## carbon-bridged OSG (SiCOH) with bridging CH2:O = 1:3 (model Si32C16O48H32), reaction Si-C + H2S → Si-SH + H-C of one molecule with one Si-C bond, at one 1.9 Å bond picked for a low product, with the attacked Si bonded to 1 O and 3 C, and the leaving C to 2 H and 2 Si at angles of 108°, 109° and 117° to the bond, before the molecule comes
r2SCAN+rVV10 results
remark: the glass is a bond-switching model
QTAIM charge of the attacked Si center: 2.91 e
leaving C Bader charge: -1.39 e

## α-cristobalite SiO2(101) with 4.9 NH2 per nm², etch step (*O)3Si(NH2) + HCl(g) → (*O)2SiCl(NH2) + *OH (HCl breaking the Si-O back bond), computational cell spanning 1.63 nm² in the surface plane
transition-state theory on rev-vdW-DF2//r2SCAN+rVV10 results
remark: r2SCAN+rVV10 missed its lab check on barriers; a higher saddle may lie on the way; the surface is metastable, as it has a lower form
log10 of the rate of passage through the TS in s⁻¹ per free site from the gas-phase reactant at 1 Torr and 25 °C: -17.9
log10 of the rate of passage through the TS in s⁻¹ per free site from the gas-phase reactant at 1 Torr and 250 °C: -9.4
log10 of the rate of passage through the TS in s⁻¹ per free site from the gas-phase reactant at 1 Torr and 600 °C: -4.8